Simulation summary

According to transition-state theory on PBEsol, an isolated Ru adatom at the B-type step of Ru(0001), triangular microfacet, with every third step-edge site occupied by Ni (remark: the same calculation in r2SCAN+rVV10 missed its lab check on barriers; functionals disagree on its spin; the added element's arrangement is assumed) has a step-down hop rate per path at 25 °C of 9.5 s⁻¹, a step-down hop rate per path at 100 °C of 1900 s⁻¹, a step-down hop rate per path at 250 °C of 800000 s⁻¹ and a step-down hop rate per path at 400 °C of 2.3e+07 s⁻¹. According to HSE06 on r²SCAN+rVV10 geometries, Ag-substituted Pbca ZrO2 (antipolar orthorhombic), Ag/(all cations) = 6.25%, compensating O vacancy site fraction = 4.69% (stress-free, Zr30Ag2O61 SQS supercell, one configuration) (remark: not checked against measurements) has a relative energy with respect to the monoclinic phase of 50.5 meV per formula unit. At the DFT-PBEsol level, Hf randomly substituted for Ti in titanium disilicide (#70) (Ti-site fraction 74%, overall site fraction 24.8/100) shows a D_calc of 7.28 g/cm^3 and a volume dilatation referred to a perfect lattice of as many sites (uncertain by no less than 0.5 percentage points) of 10.9 %. At the LC-ωPBE-D3(BJ)/SMD//B3LYP-D4 level, the aqueous cleavage of the Si-Si bond of Si(OH)3-SiH2BH3⁻ (a cluster model of boron-doped silicon) by water (3 further explicit waters, in pure water, associative path) (remark: this method missed its lab check; the change with temperature is unreliable) shows a log10 of the reaction rate per bond in 1/s from the Eyring equation for pure water at 80 °C of -14.2 and a log10 of the reaction rate per bond in 1/s from the Eyring equation for pure water at 160 °C of -11.0.